First-principles data

Within PET-OMat-S (machine-learned potential), Hf5SiN8 (F-43m) is found to have a bulk elastic modulus of 214 GPa.